{"formula": "TiO2(110) (P4_2/mnm)/monoclinic Ta2O5(110) heterostructure", "xc": "r2SCAN+rVV10 with HSE06 band edges", "valence offset (film less substrate) [eV]": -0.639, "conduction offset (film less substrate) [eV]": -1.95}
{"formula": "cubic BaZrO3(110)/tetragonal HfO2(100) heterostructure", "xc": "r2SCAN+rVV10 with HSE06 band edges", "valence offset (film less substrate) [eV]": 0.140, "conduction offset (film less substrate) [eV]": -1.49}
{"formula": "hexagonal LaSeF(10-14)/tetragonal BaTiO3(100) heterostructure, lattice match 4", "xc": "r2SCAN+rVV10 with HSE06 band edges", "valence offset (film less substrate) [eV]": 1.62, "conduction offset (film less substrate) [eV]": 0.780}
{"formula": "cubic SrSe(100)/hexagonal MoTe2(0001) heterostructure", "xc": "r2SCAN+rVV10 with HSE06 band edges", "valence offset (film less substrate) [eV]": 0.00704, "conduction offset (film less substrate) [eV]": 1.74}
{"formula": "tetragonal HfO2(001)/scheelite-type HfGeO4(001) heterostructure", "xc": "r2SCAN+rVV10 with HSE06 band edges", "valence offset (film less substrate) [eV]": 0.269, "conduction offset (film less substrate) [eV]": 0.331}
{"formula": "cubic SrO(100)/tetragonal HfO2(101) heterostructure, lattice match 4", "xc": "r2SCAN+rVV10 with HSE06 band edges", "valence offset (film less substrate) [eV]": 2.01, "conduction offset (film less substrate) [eV]": 0.475}
{"formula": "cubic Rb2O(111)/hexagonal MoSe2(0001) heterostructure", "xc": "r2SCAN+rVV10 with HSE06 band edges", "valence offset (film less substrate) [eV]": 0.331, "conduction offset (film less substrate) [eV]": 1.68}
{"formula": "cubic Sc4C3(100)/cubic SrO(100) heterostructure", "xc": "r2SCAN+rVV10 with HSE06 band edges", "valence offset (film less substrate) [eV]": 3.66, "conduction offset (film less substrate) [eV]": -0.141}
{"formula": "tetragonal CuGaSe2(110)/tetragonal CuInS2(110) heterostructure", "xc": "r2SCAN+rVV10 with HSE06 band edges", "valence offset (film less substrate) [eV]": 0.249, "conduction offset (film less substrate) [eV]": 0.425}
{"formula": "orthorhombic La3TaO7(001)/orthorhombic LiC(011) heterostructure", "xc": "r2SCAN+rVV10 with HSE06 band edges", "valence offset (film less substrate) [eV]": -0.0978, "conduction offset (film less substrate) [eV]": 0.187}
{"formula": "orthorhombic PdP2O6(210)/tetragonal BaTiO3(100) heterostructure", "xc": "r2SCAN+rVV10 with HSE06 band edges", "valence offset (film less substrate) [eV]": -0.873, "conduction offset (film less substrate) [eV]": -0.205}
{"formula": "cubic Si(111)/hexagonal perovskite Ba5Ta4O15(0001) heterostructure", "xc": "r2SCAN+rVV10 with HSE06 band edges", "valence offset (film less substrate) [eV]": 0.944, "conduction offset (film less substrate) [eV]": -2.29}
{"formula": "cubic Si(111)/zircon-type HfSiO4(100) heterostructure", "xc": "r2SCAN+rVV10 with HSE06 band edges", "valence offset (film less substrate) [eV]": 5.05, "conduction offset (film less substrate) [eV]": -1.13}
{"formula": "cubic GaSb(100)/orthorhombic BaTiO3(100) heterostructure", "xc": "r2SCAN+rVV10 with HSE06 band edges", "valence offset (film less substrate) [eV]": 3.63, "conduction offset (film less substrate) [eV]": 0.729}
{"formula": "orthorhombic PbZrO3(100)/orthorhombic SrZrO3(001) heterostructure, lattice match 3", "xc": "r2SCAN+rVV10 with HSE06 band edges", "valence offset (film less substrate) [eV]": 1.69, "conduction offset (film less substrate) [eV]": -0.0764}
{"formula": "orthorhombic BaTiO3(100)/β-Ba2TiO4(001) heterostructure", "xc": "r2SCAN+rVV10 with HSE06 band edges", "valence offset (film less substrate) [eV]": -0.107, "conduction offset (film less substrate) [eV]": -2.36}
{"formula": "trigonal HfSe2(0001)/tetragonal SnO2(100) heterostructure", "xc": "r2SCAN+rVV10 with HSE06 band edges", "valence offset (film less substrate) [eV]": 2.87, "conduction offset (film less substrate) [eV]": 1.01}
{"formula": "hexagonal PbI2(0001)/cubic GaAs(110) heterostructure, lattice match 2", "xc": "r2SCAN+rVV10 with HSE06 band edges", "valence offset (film less substrate) [eV]": -1.46, "conduction offset (film less substrate) [eV]": -0.564}
{"formula": "monoclinic Nb2O5(100)/monoclinic Bi2O3(010) heterostructure", "xc": "r2SCAN+rVV10 with HSE06 band edges", "valence offset (film less substrate) [eV]": -1.20, "conduction offset (film less substrate) [eV]": -0.155}
{"formula": "spinel MgSc2S4(100)/kesterite Cu2ZnSnS4(001) heterostructure", "xc": "r2SCAN+rVV10 with HSE06 band edges", "valence offset (film less substrate) [eV]": -1.66, "conduction offset (film less substrate) [eV]": -0.383}
{"formula": "tetragonal ZrO2(001)/PuBr3-type DyCl3(001) heterostructure", "xc": "r2SCAN+rVV10 with HSE06 band edges", "remark": "4f levels left out", "valence offset (film less substrate) [eV]": -0.657, "conduction offset (film less substrate) [eV]": 0.251}
{"formula": "zinc-blende ZnTe(110)/tetragonal CuInSe2(101) heterostructure, lattice match 2", "xc": "r2SCAN+rVV10 with HSE06 band edges", "valence offset (film less substrate) [eV]": -0.110, "conduction offset (film less substrate) [eV]": 1.18}
{"formula": "orthorhombic SrH2(100)/cubic Ge(110) heterostructure, lattice match 2", "xc": "r2SCAN+rVV10 with HSE06 band edges", "valence offset (film less substrate) [eV]": -1.78, "conduction offset (film less substrate) [eV]": 1.76}
{"formula": "orthorhombic Ca2SnO4(010)/tetragonal SnO2(101) heterostructure, lattice match 3", "xc": "r2SCAN+rVV10 with HSE06 band edges", "valence offset (film less substrate) [eV]": 0.504, "conduction offset (film less substrate) [eV]": 2.13}